First-principles data

r2SCAN+rVV10 gives wz-ZnS with a cation-site Ca concentration of 41.7% (unstressed, disorder represented by a single Zn28Ca20S48 quasirandom cell) a volume per cation site of 45.93 Å^3, an axial ratio c/a of 1.471 and a mean wurtzite u value of 0.4072.

r2SCAN+rVV10 on r2SCAN geometries predicts that an extra Sc atom in hydrogenated amorphous silicon carbide (SiC:H) with 42% H (q = +1, midgap Fermi level, mean over the most stable site in each supercell) (remark: not checked against measurements; the glass is a bond-switching model; the glass settled further in some cells) has a solution energy with respect to elemental bulk Sc of 0.26 eV and a solution energy referenced to the isolated Sc atom of -3.93 eV.

PBE0-D3(BJ) on r2SCAN+rVV10 geometries gives the reaction Se-Se + H2S → Se-SH + H-Se of one molecule with one Se-Se bond in glassy GeSe2 (at one 2.34 Å bond picked for a low transition state and for a low product, with the attacked Se bonded to 1 Se and 1 Ge, and the leaving Se to 1 Se and 1 Ge at an angle of 101° to the bond) (remark: barely checked against measurements; a learned potential made the glass; other bonds change too; probably about 0.2 eV too low, to judge by coupled cluster on molecules; a higher saddle may lie on the way) an activation energy Ea from the lowest-energy pre-reaction state at the bond of 1.31 eV.

PBEsol on rescaled r2SCAN geometries predicts that a substrate-free layer, 1.68 nm thick, parallel to the (10-10) plane of Pd2Si (P-62m) (21 atomic layers, Pd termination top and bottom, bulk-truncated d12(Pd–Si) = 0.34 Å) (remark: this method missed its lab check on elements' work functions) has a work function Φ of 4.76 eV.

DD-r2SCAN predicts that Si-site Mg paired with Si-site Mg in 4H-SiC (P63mc) (Si h site and Si k site, spin polarization 3 μB at q=-1, 2 μB at q=-2, metastable atomic arrangement at q=-2) (remark: the spin is unsure; the pair isn't bound at some charges; such values missed their lab check) has a vertical emission energy for radiative electron capture at charge state -1 of 1.81 eV, an E_abs for electron photoemission to the conduction band from q = -2 (vertical) of 2.60 eV, a vertical photoluminescence energy for hole capture at charge -2 of 0.90 eV and a vertical optical ionization energy, hole to the valence band, initial charge state -1 of 1.70 eV.

scalar-relativistic Hartree-Fock predicts that an isolated system of one neutral rhenium atom and one neutral thallium atom (energies in the center-of-mass system, collision at zero impact parameter, lowest state found) (remark: not checked against measurements; lacks spin-orbit coupling, which matters here) has a closest-approach distance at 1 eV of 2.486 Å, a closest-approach distance at 3 eV of 2.231 Å, a closest-approach distance at 10 eV of 1.906 Å, a closest-approach distance at 30 eV of 1.622 Å and a closest-approach distance at 100 eV of 1.300 Å.

DFT (r2SCAN) predicts that a Zn atom (bonded to 5 O; to 4 O without the defect; 2.73 Å from the defect) at interstitial H (charge +1; as a hydroxyl; nearest metals Zn at 2.4 Å, Zn at 2.5 Å, Zn at 2.5 Å, Zn at 2.6 Å and Zn at 2.6 Å) in amorphous ternary oxide containing indium and zinc in a mole ratio of 1 to 5 (remark: such values missed their lab check; a learned potential made the glass; includes a lasting rearrangement of the glass) has a ⁶⁷Zn quadrupolar coupling constant C_Q of 15.8 MHz and a quadrupole asymmetry parameter η of 0.43.

PBEsol + Landauer transport predicts that H at the [1-10]-tilt Σ3 (112) coherent twin boundary in body-centered cubic W (interstitial, 2.71 solute atoms/nm²) (remark: the same calculation in r2SCAN missed its lab check on pure metals' clean boundaries; may not be converged) has a solute-induced increase in specific grain boundary resistance of -0.008 fΩ m², a specific resistance (resistance × area) of 0.956 fΩ m², an electron reflection coefficient R (mean) of 46.8 % and an area-normalized Landauer conductance of 0.4897 ×10¹⁵ S/m².